Simulation summary

crystal & case & functional & remark & result \\
\hline
acetic acid adsorbed on α-cristobalite SiO2(101) with 4.9 Si-CH3 per nm² & adsorbed without dissociation, 0.61/nm² & RPBE-D3//r2SCAN+rVV10 & not checked against measurements & adsorption energy (negative if bound) -0.46 eV \\
MeOH adsorbed on Si(100)-(2×1), with one OH and one H on each dimer, and every OH on the same side of the row & adsorbed without dissociation, 0.85/nm² & r2SCAN+rVV10 & not checked against measurements & adsorption energy (negative if bound) -0.76 eV \\
phenol adsorbed on hydroxylated α-Al2O3(0001), with 15.3 bridging OH per nm² & adsorbed without dissociation, 0.73/nm² & ωB97M-V//r2SCAN+rVV10 & not checked against measurements & adsorption energy (negative if bound) -0.93 eV \\
H2O adsorbed on Mo(110) precovered with 2.7 CH2CHCH2 per nm² & 1.12 nm² cell & rev-vdW-DF2 & this method missed its lab check on clean surfaces & adsorption energy (negative if bound) -0.53 eV; change in adsorption energy from the clean surface (positive if weaker) 0.15 eV \\
atomic N adsorbed on fluorinated monoclinic HfO2(-111), with 18.3 F per nm² & coverage 0.76 per nm² & r2SCAN+rVV10 & not checked against measurements; the surface is metastable, as it has a lower form; a bond of the surface opens & adsorption energy (negative if bound) -0.61 eV; adsorption energy (against half a free N2 molecule) 4.18 eV \\